According to DFT-PBEsol, Ti3TaSi2 (space group Cmmm, no. 65) has a V/N of 15.1 Å^3/atom.